DFT results

r2SCAN+SOC gives LaIr2Ga2 [I4/mmm] a DOS near E_F (about ±0.2 eV) of 0.438 states/eV per atom. r2SCAN meta-GGA predicts that LaLuY2O6 [Pm] has an electron band mass of 1.20 mₑ. r2SCAN+rVV10 gives CaMnBr4Cl2 [C2] an electron band mass of 0.84 mₑ. r2SCAN meta-GGA gives MgSc3Co2 [P4/mmm] a formation enthalpy of -0.3 eV/atom. DFT (PBEsol) predicts that Rb2MgHgF6 [Fm-3m] has a lowest zone-center optical phonon frequency (negative if imaginary) of 33.39 cm-1, an average high-frequency dielectric constant of 2.471, a static refractive index n(0) averaged over directions of 1.572 and a signed birefringence (n_ε − n_ω) of 0.000. DFT (PBEsol) gives ZnAl2SnP4 [I-42m] (remark: without LO-TO splitting) an ω_max(Γ) of 423 cm-1. SevenNet-l3i5 (machine-learned potential) gives Rb2NiBr5 [I4mm] a formation enthalpy of -1.1 eV/atom. r2SCAN meta-GGA predicts that ZnGaAlSe3Te [P1] has an atomic volume of 26 Å³/atom. HSE06 hybrid DFT predicts that ScNbGe [P4/nmm] (remark: without LO-TO splitting) has an ω_max(Γ) of 275 cm-1. HSE06 hybrid DFT predicts that WIr7 [Fm-3m] has a DOS near E_F (about ±0.2 eV) of 0.485 states/eV per atom, a Hill shear modulus of 269.6 GPa, a modulus of elasticity (Hill average) of 659.3 GPa, an elastic stiffness c11 of 682.4 GPa, an elastic stiffness c12 of 253.5 GPa and an elastic stiffness c44 of 314.2 GPa. DFT (PBEsol) gives K2NbAsO6 [Fm-3m] a ν_VRH of 0.210, a polycrystalline P-wave velocity of 8.622 km s⁻¹, an isotropic aggregate V_S of 5.224 km s⁻¹ and a Debye characteristic temperature from elastic data of 763.2 K. DFT (PBEsol) predicts that Si3GeN4O2 [P1] has an average high-frequency dielectric constant of 3.773 and a static refractive index n(0) averaged over directions of 1.942. HSE06 hybrid DFT predicts that Mo3Si2 [P4/mbm] (cell parameters taken from Nb3Si2) has a theoretical E_g of 0.0 eV. DFT (PBEsol) predicts that Na2BiH [I4mm] has an electron band mass of 0.06 mₑ. HSE06+D3(BJ) predicts that Hf6TeSe3 [Amm2] (+0.5% biaxial strain in the (001) plane) has a theoretical E_g of 0.0 eV. MACE-MPA-0 (machine-learned potential) gives InPd [P6_3/mmc] (cell parameters taken from InCu) a lowest zone-center optical phonon frequency (negative if imaginary) of 96.44 cm-1.